DFT results

PBEsol+DMFT gives TiAgGa (space group Amm2, no. 38) a calculated energy gap of 0.00 eV.